Calculated properties

Crystal  Symmetry  Case  Theory  Remark  E_vac − E_CBM [eV]  measured
PtSe2  R-3m  sheet, 3 layers  vdW-DF  -  4.7  -
monoclinic Al2 Ga3 N2 Sb3  Cm  (010) surface plane, 5.7 Å film  GGA-PBEsol  -  4.5  -
rhombohedral Bi2 Po3  R-3m  2D sheet, 3 layers  rev-vdW-DF2  -  4.9  -
Ag1 B1 Se2  -  slab cut parallel to the (110) plane, about 8 Å thick (on the ordered crystal's own axes), with Te for the outermost Se  TM  -  3.8  -
monoclinic F6 Lu1 Rb3  C2/m  (010) surface plane, 13.1 Å film  HISS  -  1.3  -
monoclinic As1 P3  Pm  2D sheet, 3 layers  LDA  doubtful  4.2  -
Mo2SSe3  Pmc21  sheet, 2 layers  HSE06+D3  doubtful  4.2  -
wurtzite MnSe  -  (10-10) surface plane, 3.6 Å film  r2SCAN+SOC  not the ground state  3.5  -
trigonal Bi1 Cl6 Co1 Rb1  P312  (11-20) surface plane, 6.7 Å film  LDA  -  5.5  -
tetragonal La1 O1 P1 Zn1  P4/nmm  (100) surface plane, 8.0 Å film  HSE  -  2.1  -
K3Na3Bi2  P3m1  (11-20) surface, 11.3 Å film  GGA-PBEsol  -  2.8  -
Al1 Ga4 N2 P3  -  slab cut parallel to the (11-20) plane, about 7 Å thick (on the ordered crystal's own axes), with Sb for the outermost P  GGA-PBEsol  -  4.0  -
GeSi2  P21/m  (010) surface, 7.8 Å film, hydrogen-capped  GGA-PBEsol  -  3.5  -
orthorhombic Ba1 F4 H2 O2 Te1  Pmn21  (100) surface plane, 4.1 Å film  rMS-RPBEl  -  1.3  -
h-BN  P63/mmc  2D sheet, 2 layers  rMGGAC  -  0.7  BN (cubic, F-43m): electron affinity -0.3 eV
monoclinic Br4 Cl2 Hf1 In2  C2/m  (001) surface plane, 6.0 Å film  GGA-PBEsol  -  3.8  -